Bi₂Sb₂Se₃Te₃, 2D form by TASK => CBM depth below vacuum 4.4 eV
(100)-oriented LiNa₂PSe₄ surface (space group I4̄, #82), d_slab = 10.7 Å by r2SCAN meta-GGA => CBM depth below vacuum 3.8 eV
GaRhSe₃ (space group P2₁/m, #11), 2D form, 1L by HSE06+D3 => CBM depth below vacuum 4.4 eV
CdZn2O3 (space group I-4m2), (100) surface, 9.9 Å film by HISS => CBM depth below vacuum 4.2 eV